DFT results

r2SCAN+rVV10 run on clean Au(111) surface after uptake of 27.5 F atoms/nm², removal of one surface atom as AuF(g), 0.87 nm² supercell (remark: not checked against measurements; a rebuilt layer, which a real surface needn't reach; an upper bound) finished: lowest-energy removal cost among the sites examined, any ligands taken off the surface = 3.62 eV
HSE06//r2SCAN+rVV10 run on (2×1)-reconstructed Si0.5Ge0.5(100) surface with every dimer atom capped by a single H, after adsorbing 6.5 × 10¹⁴ O atoms/cm², removal of one surface atom as SiO(g), 1.23 nm² supercell (remark: not checked against measurements; a rebuilt layer, which a real surface needn't reach; an upper bound; one random arrangement of the alloy) finished: lowest-energy removal cost among the sites examined, any ligands taken off the surface = 4.96 eV
rev-vdW-DF2//r2SCAN+rVV10 run on initially bare GaAs(110), after adsorbing 1.5 Br per nm², removal of one surface atom as GaBr(g), 1.35 nm² cell (remark: not checked against measurements; an upper bound) finished: lowest-energy removal cost among the sites examined, any ligands taken off the surface = 1.93 eV
HSE06//r2SCAN+rVV10 run on Ge(110)-H surface (one H on each top Ge atom) at an adsorbed HCl coverage of 4.4 per nm², removal of one surface atom as GeCl2(g), 1.36 nm² supercell (remark: not checked against measurements; a rebuilt layer, which a real surface needn't reach; an upper bound) finished: lowest-energy removal cost among the sites examined, any ligands taken off the surface = 0.58 eV
HSE06//r2SCAN+rVV10 run on SrO-terminated tetragonal SrTiO3(001), initially bare, with 0.8 O per nm² each replaced by 2 Cl, removal of one surface atom as SrCl2(g), 1.21 nm² supercell (remark: not checked against measurements; an upper bound) finished: lowest-energy removal cost among the sites examined, any ligands taken off the surface = 5.18 eV
HSE06//r2SCAN+rVV10 run on bare m-ZrO2(001) + 8.4 HF(ads)/nm² in a rearranged geometry, removal of one surface atom as H2O(g), 1.07 nm² supercell (remark: not checked against measurements; a rebuilt layer, which a real surface needn't reach; an upper bound) finished: lowest-energy removal cost among the sites examined, any ligands taken off the surface = 0.56 eV
RPBE//r2SCAN+rVV10 run on ZrN (100) surface, bare before adsorption, with 2.4 × 10¹⁴ I atoms/cm² adsorbed, removal of one surface atom as Zr(g), 0.84 nm² supercell (remark: not checked against measurements; an upper bound) finished: lowest-energy removal cost among the sites examined, any ligands taken off the surface = 8.37 eV
RPBE//r2SCAN+rVV10 run on initially bare NbN(100), after replacing 1.3 N per nm² by O, removal of one surface atom as NO(g), 0.78 nm² cell (remark: not checked against measurements; a rebuilt layer, which a real surface needn't reach; an upper bound) finished: lowest-energy removal cost among the sites examined, any ligands taken off the surface = 6.07 eV
rev-vdW-DF2//r2SCAN+rVV10 run on H-terminated 4H-SiC(0001) (one H per top Si) with 1.0 H per nm² replaced by I, removal of one surface atom as SiI(g), 0.98 nm² supercell (remark: not checked against measurements; an upper bound; on the hexagonally stacked one of this polytype's two terraces) finished: lowest-energy removal cost among the sites examined, any ligands taken off the surface = 9.08 eV
RPBE//r2SCAN+rVV10 run on GaN(10-10) with 1.0 × 10¹⁴ HF cm⁻² adsorbed, terminated by one F on each top Ga and one H on each top N, removal of one surface atom as NH3(g), 0.99 nm² supercell (remark: not checked against measurements; an upper bound) finished: lowest-energy removal cost among the sites examined, any ligands taken off the surface = 1.95 eV
r2SCAN+rVV10 run on initially bare Mo(100), after adsorbing 7.6 H per nm², removal of one surface atom as Mo(g), 0.79 nm² cell (remark: not checked against measurements; an upper bound; r2SCAN+rVV10's magnetism here may be an artefact) finished: lowest-energy removal cost among the sites examined, any ligands taken off the surface = 6.30 eV
HSE06//r2SCAN+rVV10 run on pristine InP(110) after adsorption of 6.1 HCl/nm², removal of one surface atom as InCl3(g), 1.47 nm² supercell (remark: not checked against measurements; a rebuilt layer, which a real surface needn't reach; an upper bound) finished: lowest-energy removal cost among the sites examined, any ligands taken off the surface = 1.20 eV